Simulation summary

Within rVV10, MoV2S4Se2 (space group P-3m1) is found to have a ρ_calc of 4.713 g/cc, an average nearest-neighbour interatomic distance of 2.429 Å, a lattice constant a of 3.304 Å, a cell parameter along the c axis of 18.04 Å and a mean Mo-site bond distance (CN = 6) of 2.457 Å.
Li3H2F (space group P-3m1) was studied in vdW-DF-cx, where its C33 equals 118.0 GPa, its C44 equals 43.20 GPa, its Poisson's ratio from the Hill-averaged bulk and shear moduli equals 0.120, its polycrystalline longitudinal sound velocity equals 8.901 km s⁻¹, its polycrystalline transverse sound velocity equals 5.847 km s⁻¹ and its Debye temperature (elastic) equals 934.4 K.